DFT results

[r2SCAN] TaBO4 [I4_1/amd, no. 141]: net magnetization = 0.00 μ_B/atom